Calculated properties

According to r²SCAN, the (100) surface of YB3O6 (Ibam) (ending in 2 O over B, from the bulk band edges) has an IP of 6.97 eV. At the PBE0 level, a pair made of a substitutional La impurity at the Zr site and a substitutional W impurity at the Hf site (La(Zr)–W(Hf)) in ordered Hf0.5Zr0.5O2 (Pc) (an ordered alloy) (remark: some electrons of La_Zr–W_Hf(-4) may be the host's own; some electrons of La_Zr–W_Hf(-5) may be the host's own; La_Zr–W_Hf(-5) may not be converged) shows an ε(4−/5−) − Ev of 5.89 eV. At the r²SCAN level, the (110) BeGeN2 surface (I-42d) (BeGeN2-terminated, with BeGeN2 beneath) shows an ESS − EV (filled surface states) of 0.37 eV, a depth of empty surface states below the conduction band minimum of 0.94 eV and an isotropic part of the surface stress tensor (positive for tension) of -0.4 N/m. According to HSE06, the (100) surface of Ba2Cu(PO4)2 (C2/m) (ending in half a plane of Cu over O, from the bulk band edges) has an IP of 7.49 eV. According to r2SCAN+rVV10, the (100) Ba2SrSb2 surface (P2_1/c) (Sr-terminated, with Sb beneath) has an ESS − EV (filled surface states) of 0.16 eV and an isotropic part of the surface stress tensor (positive for tension) of 0.3 N/m. According to r²SCAN, the (110) SmCu2In surface (Fm-3m) (SmCu2In-terminated, with SmCu2In beneath) has a work function Φ of 3.38 eV. At the r2SCAN with HSE06 band edges level, a substitutional Si impurity at the As site (Si(As)) in hafnium pyroarsenate (P2_1/c) (site 4e at 0.28 0.69 0.57) (remark: further charges may be stable) shows an ε(0/−) − Ev of 2.01 eV and an Ec − ε(0/−) of 4.24 eV. At the PBE0 level, a pair made of a substitutional Si impurity at the Hf site and the O vacancy (Si(Hf)–V(O)) in m-hafnium(IV) oxide (remark: some electrons of Si_Hf–v_O(-4) may be the host's own; some electrons of Si_Hf(-2) may be the host's own) shows a pairing energy for Si(Hf) (q = -2) + V(O) (q = -2) -> (Si(Hf)–V(O)) (q = -4) (positive if bound) of 1.33 eV. At the r2SCAN with HSE06 band edges level, F on Se's site in CuGaSeS (I212121) (in the growth that favours it most) shows an E_form (EF at midgap) of 1.57 eV. At the r2SCAN+rVV10 with HSE06 band edges level, a substitutional F impurity at the Se site (F(Se)) in CuGaTeSe (Cc) shows an ε(+/−) − Ev of 0.59 eV and an Ec − ε(+/−) of 0.77 eV. According to HSE06, a pair made of a substitutional N impurity at the O site and the O vacancy (N(O)–V(O)) in alpha-quartz germanium(IV) oxide (remark: N_O–v_O(0) has rearranged away from the named sites; N_O–v_O(-1) has rearranged away from the named sites) has an ε(0/−) − Ev of 4.10 eV and an Ec − ε(0/−) of 1.36 eV. According to r²SCAN, the (10-10) gadolinium indate surface (P6_3cm) (O-terminated, with GdInO, O and GdInO3 beneath, from the bulk band edges) has an IP of 5.42 eV.